Mo3Si-on-Mo3Si(110) thermal ALD (Si-terminated starting surface, MoCl5 pulse then Si2H6 pulse) (doses: 10 Pa for 2 s then 100 Pa for 10 s, with 5 s purges) was studied in a mean-field microkinetic model on optB88-vdW//rev-vdW-DF2 (worse than guessing on published processes) (remark: this model missed its lab check; some by-products' volatility is assumed; no growth of Mo3Si; that may be false, as this functional puts deposition too far uphill; the amount may depend on the film's assumed reach; a gap in growth may be false, as a full layer can jam in the model), where its net growth per cycle (GPC) of Mo at 100 °C equals 0.033 atoms/nm², its net growth per cycle (GPC) of Si at 100 °C equals 0.067 atoms/nm², its net growth per cycle (GPC) of Mo at 200 °C equals 0.094 atoms/nm² and its net growth per cycle (GPC) of Si at 200 °C equals 0.19 atoms/nm².

Within a mean-field microkinetic model on r2SCAN+rVV10//rev-vdW-DF2 (worse than guessing on published processes), thermal ALD of MoSi2 on Si-terminated tetragonal MoSi2(112) using Mo(C6H6)2 and then Si2H6 (doses: 10 Pa for 2 s then 100 Pa for 10 s, with 5 s purges) (remark: this model missed its lab check; the model has no sink for the precursor's carbon, so any that stays limits growth; saturation is unsure, as dense layers rebuild the surface; no growth of MoSi2; that may be false, as this functional puts deposition too far uphill; the lack of growth may be false, as a ligand can't leave in the model) is found to have a net growth per cycle (GPC) of Mo at 200 °C of 0.00 atoms/nm² and a net growth per cycle (GPC) of Si at 200 °C of 0.00 atoms/nm².

Within a mean-field microkinetic model on RPBE//rev-vdW-DF2 (worse than guessing on published processes), thermal atomic layer deposition of Mo on the (321) face of molybdenum from bis(cyclopentadienyl)molybdenum(IV) dihydride and then N2H4 (doses: 10 Pa for 2 s then 100 Pa for 10 s, with 5 s purges) (remark: this model missed its lab check; every site acts as a step edge in the model; the precursor already loosens a ligand as it lands; the model has no sink for the precursor's carbon, so any that stays limits growth; saturation is unsure, as dense layers rebuild the surface; no growth of Mo, with solid C favoured; that may be false, as this functional puts deposition too far uphill) is found to have a net growth per cycle (GPC) of Mo at 200 °C of 0.00 atoms/nm² and a net growth per cycle (GPC) of Mo at 300 °C of 0.00 atoms/nm².